Calculated properties

| formula | symmetry | method | remark | ΔE_mix vs. R3m Cd4BeSTe4 and R3m Hg4BeSTe4 [meV per atom] |
|---|---|---|---|---|
| monoclinic Cd3Hg5Be2S2Te8 | Pm, #6 | r²SCAN+SOC | doubtful: it includes the strain energy of another functional's geometry | -2.404 |
| monoclinic CdHg3BeSTe4 | Pm, #6 | r²SCAN0 | doubtful: it includes the strain energy of another functional's geometry | 5.249 |